{"formula": "Ru(0001) (clean surface)", "case": "reaction Ru(EtCp)2 → C14H17Ru* + H* (by C-H scission; Ru(EtCp)2 = bis(ethylcyclopentadienyl)ruthenium) at a full inhibitor layer of HCOOH (bound by HCOOH → CHO2* + ½ H2; 7.6 per nm²), less one molecule per cell,, surface cell area 1.57 nm², p = 10 Pa", "xc": "transition-state theory on optB88-vdW//r²SCAN+rVV10", "remark": "not checked against measurements; an unconfirmed saddle; assumes that the H is carried off; with estimated vibrations", "common logarithm of the net per-site reaction rate in s⁻¹ at 150 °C, competition from other reactions ignored": -7.1, "common logarithm of the net per-site reaction rate in s⁻¹ at 250 °C, competition from other reactions ignored": -6.1, "common logarithm of the net per-site reaction rate in s⁻¹ at 350 °C, competition from other reactions ignored": -5.4}
{"formula": "OH-terminated amorphous SiO2 (4.1 OH nm⁻²)", "case": "reaction ethanedithiol → C2H5S2* + H* (by S-H scission, opening one of the surface's Si-O bonds; ethanedithiol = 1,2-ethanedithiol), surface cell area 1.45 nm², p = 10 Pa", "xc": "transition-state theory on rev-vdW-DF2//r²SCAN+rVV10", "remark": "this method missed its lab check on sticking probabilities; one patch of a glass that a learned potential made; the product can fall back, so it assumes a further step that takes 1 s; the slab has a lower form", "common logarithm of the net per-site reaction rate in s⁻¹ at 150 °C, competition from other reactions ignored": -11.0, "common logarithm of the net per-site reaction rate in s⁻¹ at 250 °C, competition from other reactions ignored": -11.5, "common logarithm of the net per-site reaction rate in s⁻¹ at 350 °C, competition from other reactions ignored": -11.9, "common logarithm of the net per-site reaction rate in s⁻¹ at 450 °C, competition from other reactions ignored": -12.1}